First-principles data

rutile (TiO2), Mo on the Ti site, q = 0, S = 1, near-C2h point group; PBEsol on HSE06 geometries; net spin on all the Mo atoms: 1.19 electrons; net spin on all the O atoms: 0.28 electrons; net spin on all the Ti atoms: 0.53 electrons
rutile SnO2, Mo on the Sn site, q = 0, S = 1, near-C2h point group; r²SCAN on HSE06 geometries; net spin on all the Mo atoms: 1.59 electrons; net spin on all the O atoms: 0.33 electrons; net spin on all the Sn atoms: 0.08 electrons